DFT results

r²SCAN+rVV10 predicts that Cs2AgInCl6 double perovskite (Fm-3m) has a formation energy of -1.75 eV per atom. DFT-r2SCAN predicts that Ba2InTaO6 (Fm-3m) (at 600 K) has a frequency below which heat is carried in 100 nm grains (50%) of 104 cm-1 and a frequency below which heat is carried in 100 nm grains (90%) of 307 cm-1. DFT-r2SCAN predicts that Zr5Te4 (I4/m, No. 87) has a mean phonon frequency (Zr) of 155 cm-1 and a mean phonon frequency (Te) of 124 cm-1. DFT-r2SCAN gives Sr3EuRhO6 (R-3c, No. 167) (300 K) a median free path (heat carriers) of 25 nm, a median speed (heat carriers) of 2.8 km/s and a median lifetime (heat carriers) of 7.7 ps. r²SCAN and r²SCAN+rVV10 gives plumboselite (Pb3O2(SeO3)) (remark: signs depend on the cell's orientation) a Pockels coefficient (r33) of -3.03 pm/V, a Pockels coefficient (r23) of -1.94 pm/V, a Pockels coefficient (r42) of -0.66 pm/V, a Pockels coefficient (r13) of 0.49 pm/V and a Pockels coefficient (r51) of 0.29 pm/V. DFT-r2SCAN predicts that LaHfSbO6 (P312, No. 149) has a rms displacement at 298 K (O, c) of 0.090 Å and a rms displacement at 298 K (O, perpendicular to c) of 0.086 Å. r²SCAN with spin–orbit coupling gives electrons in TaRhSn (F-43m) (remark: The undoped crystal's own electrons and holes change the coefficient by 10 μV/K or more up to 10¹⁸ per cm³ at 900 K, and the second set's often at heavier doping and lower temperature too. Those values hang on the gap, and on giving electrons and holes the same relaxation time. HSE06 gives these bands a gap of 1.45 eV) a Seebeck coefficient at 600 K (doping 1e+18 per cm³) of -552 μV/K, a Seebeck coefficient at 600 K (doping 1e+19 per cm³) of -355 μV/K, a Seebeck coefficient at 600 K (doping 1e+20 per cm³) of -172 μV/K and a Seebeck coefficient at 600 K (doping 1e+21 per cm³) of -64 μV/K. r²SCAN+U gives BaFeF5 (P2_1/c, No. 14) a mean on site force constant (Ba) of 98 N/m, a mean on site force constant (Fe) of 345 N/m and a mean on site force constant (F) of 105 N/m. DFT-r2SCAN gives Hf3Zn3N (Fd-3m, No. 227) (300 K) a cubic forces at classical thermal displacements percent of harmonic of 14, a four phonon percent of heat carrying phonons scattering of 6 and a tunnelling percent of conductivity of 6. DFT-r2SCAN predicts that Ca2ZrSi4O12 (P21/m) (at 300 K) has a frequency below which heat is carried (50%) of 62 cm-1 and a frequency below which heat is carried (90%) of 394 cm-1. r²SCAN with spin–orbit coupling predicts that hole transport in PtAu2F6 (P2_1/c, No. 14) (remark: The undoped crystal's own electrons and holes change the coefficient by 10 μV/K or more up to 10¹⁹ per cm³ at 600 K and up to 10²⁰ at 900 K, and the second set's often at heavier doping and lower temperature too. Those values hang on the gap, and on giving electrons and holes the same relaxation time. r2SCAN usually makes a gap too narrow. HSE06 gives these bands a gap of 1.52 eV) has a Seebeck coefficient at 900 K (doping 1e+18 per cm³) of 56 μV/K, a Seebeck coefficient at 900 K (doping 1e+19 per cm³) of 164 μV/K, a Seebeck coefficient at 900 K (doping 1e+20 per cm³) of 381 μV/K and a Seebeck coefficient at 900 K (doping 1e+21 per cm³) of 214 μV/K. r²SCAN with spin–orbit coupling gives hole transport in Bi3AlO6 (Cmc2_1, No. 36) a Seebeck coefficient at 300 K (doping 1e+18 per cm³) of 685 μV/K, a Seebeck coefficient at 300 K (doping 1e+19 per cm³) of 487 μV/K, a Seebeck coefficient at 300 K (doping 1e+20 per cm³) of 297 μV/K and a Seebeck coefficient at 300 K (doping 1e+21 per cm³) of 140 μV/K. DFT-r2SCAN gives tetrataenite (FeNi) (remark: without LO-TO splitting) a highest zone-center phonon of 306 cm⁻¹. DFT-r2SCAN predicts that ZnGa2Se2S2 (P1, No. 1) (remark: signs depend on the cell's orientation) has a Pockels coefficient (r42) of -0.35 pm/V, a Pockels coefficient (r11) of 0.35 pm/V, a Pockels coefficient (r23) of -0.33 pm/V, a Pockels coefficient (r53) of 0.31 pm/V, a Pockels coefficient (r51) of 0.19 pm/V and a Pockels coefficient (r13) of 0.18 pm/V. r²SCAN+U gives dicobalt diphosphate (P2_1/c, No. 14) a formation energy of -2.13 eV per atom. r²SCAN with spin–orbit coupling gives holes in CaHfO3 (R-3c) a highest power factor over relaxation time (300 K) of 12 ×10¹⁰ W/(m K² s), a highest power factor over relaxation time (600 K) of 33 ×10¹⁰ W/(m K² s) and a highest power factor over relaxation time (900 K) of 47 ×10¹⁰ W/(m K² s).